Calculated properties

Pt2Si (I4/mmm), Bi substituting for Pt, 1 in 32 / vdW-DF3-opt1 / density of electronic states g(E) within roughly 0.4 eV on either side of the Fermi level: 0.328 states/eV per atom
TaRh (P4/nmm) / SevenNet-0 (machine-learned potential) (remark: without LO-TO splitting) / ω_max(Γ): 215 cm^-1
cubic K2GeF6 (Fm-3m) / HISS / calculated VBM–CBM gap: 10.00 eV
tetragonal Y5Pd4In(110) surface (P4/mmm), 7.4 Å film / DFT-PBEsol / surface formation energy: 1.15 J/m²
Al2GeTe (I-42d), (110) surface, 10.5 Å film / DFT-HSE06 / nearest-neighbor distance averaged over all atoms: 2.511 angstrom / extent of the slab's atomic coordinates along the surface normal: 9.277 angstrom / closest atom–atom distance: 2.436 angstrom
tetragonal Nb2PtNi (P4/mmm) / r2SCAN+rVV10 / density of electronic states g(E) within roughly 0.4 eV on either side of the Fermi level: 0.687 states/eV per atom
monoclinic IrPd3Ge2Si2 (Pm), bismuth-for-germanium substitution (Bi_Ge) (site 1 of 2), 1 in 8 / PET-OMat-S (machine-learned potential) / substitutional energy: 1.53 eV
orthorhombic In2SnO5(001) surface (Cmcm), 15.7 Å film / DFT (LDA) (remark: doubtful: it includes the strain energy of another functional's geometry) / surface formation energy: 1.29 J/m²